Calculations on the (10-10) surface plane of wurtzite zinc oxide (11.2 Å film) with PBE+D3 yield a theoretical band gap of 1.11 eV. Experimentally, bulk ZnO (hexagonal, P63mc) has a band gap of 3.3 eV.
Calculations on SiGe2N4 (P21/m) with r²SCAN yield a theoretical band gap of 3.43 eV.
With HSE06@PBE, we obtain for the (11-20) surface plane of Zn2SeTe (P3m1) (6.3 Å film) a theoretical band gap of 2.84 eV. As measured, bulk ZnSe0.5Te0.5 (alloy, F-43m) has a band gap of 2.3 eV.
Calculations on indium(I) iodide (InI) (Cmcm) with PBE0@PBE yield a theoretical band gap of 1.88 eV.